rev-vdW-DF2 predicts that SiHCl3 adsorbed on Co/Si-terminated CoSi(100) precovered with 2.6 acac per nm² (1.56 nm² cell, acac: acetylacetonate) has a max. Cl-Si bond length (adsorbate) of 2.06 Å and an internal Si-H bond length of the adsorbate of 1.47 Å.

rev-vdW-DF2 predicts that SiHCl3_ad on the Si termination of tetragonal WSi2(112) already bearing F adatoms at an areal density of 14.5 nm⁻² (in-plane cell area 1.24 nm²) (remark: the surface itself rearranges; the layer rearranges into a lower form than its reference; the layer has a lower arrangement that the search missed; may include a further rebuilding of the surface) has a max. Cl-Si bond length (adsorbate) of 2.04 Å and an internal Si-H bond length of the adsorbate of 1.49 Å.